[LDA+SOC] hexagonal Mg6La2Ge3 (space group P-62m) (remark: doubtful: it includes the strain energy of another functional's geometry): energy of formation = -0.44 eV/atom
[PET-OMat-S (machine-learned potential)] rhombohedral Pt2PdNi4 (space group R3m): energy of formation = 0.04 eV/atom